DFT results

Ca3Al3TaSi2O14 [P321], (11-21) surface by r2SCAN meta-GGA -> E_surf 1.26 J/m^2
Ag2B2Te3Se (110) [C2, no. 5] by r2SCAN meta-GGA -> E_surf 0.27 J/m^2
BeSnP2 (001) [I-42d, no. 122] by r2SCAN meta-GGA -> E_surf 1.05 J/m^2
YAl (100) [Pm-3m, no. 221] by r2SCAN meta-GGA -> E_surf 1.44 J/m^2
Hg2GeSiSb4 (211) [I-4, no. 82] by r²SCAN+rVV10 -> E_surf 0.55 J/m^2
Y2SiTe (100) [I4_1/amd, no. 141] by r²SCAN+rVV10 -> E_surf 0.73 J/m^2
Co7ZnN2 (210) [Fm-3m, no. 225] by r2SCAN meta-GGA -> E_surf 1.91 J/m^2
Th2Ge (101) [I4/mcm, no. 140] by r2SCAN meta-GGA -> E_surf 1.36 J/m^2
PrPS (101) [Pnma, no. 62] by r²SCAN+rVV10 -> E_surf 0.81 J/m^2
Cu2CdSiTe2Se2 (001) [Fmm2, no. 42] by r2SCAN meta-GGA -> E_surf 0.30 J/m^2
NaZn2InTe4 [I-42m], (001) surface by r²SCAN+rVV10 -> E_surf 0.42 J/m^2
Ti3NbO8 [P2/m], (10-1) surface by r²SCAN+rVV10 -> E_surf 1.10 J/m^2
Fe4GeAs3 (10-1) [Pm, no. 6] by r2SCAN meta-GGA -> E_surf 1.08 J/m^2
beta-CoAl (111) by r2SCAN meta-GGA -> E_surf 2.61 J/m^2
Hf4MoIr3 (101) [I4/mmm, no. 139] by r2SCAN meta-GGA -> E_surf 2.42 J/m^2
CaSc2Te4 (001) [P2/m, no. 10] by r²SCAN+rVV10 -> E_surf 0.57 J/m^2
LiNbO2 [P63/mmc], (0001) surface by r2SCAN meta-GGA (remark: may be polar) -> E_surf 2.28 J/m^2
Zr2NbSi2 (201) [P4/mbm, no. 127] by r2SCAN meta-GGA -> E_surf 2.17 J/m^2
CsAu3Te3 (211) [Pm-3n, no. 223] by r²SCAN+rVV10 -> E_surf 0.29 J/m^2
TlBS2 (01-15) [R-3m, no. 166] by r²SCAN+rVV10 -> E_surf 0.31 J/m^2
Ta3Ga2 (100) [P4/mbm, no. 127] by r2SCAN meta-GGA -> E_surf 2.61 J/m^2
Rb2S5 (001) [P2_12_12_1, no. 19] by r²SCAN+rVV10 -> E_surf 0.21 J/m^2
Zr2CuSi4 (061) [Cmcm, no. 63] by r²SCAN+rVV10 -> E_surf 1.89 J/m^2
CuGe2As3 (010) [Cc, no. 9] by r2SCAN meta-GGA -> E_surf 0.72 J/m^2